Q: What does ωB97X-D3(BJ) give for gaseous Hf(iPr)(NMe2)3⁻ (doublet, anion of: tris(dimethylamido)(isopropyl)hafnium) (remark: the ion is at best metastable)?
A: The lowest spin population (Hirshfeld) on an individual dimethylamide ligand is 0.06 and the maximum Hirshfeld spin population on a single dimethylamido ligand is 0.11.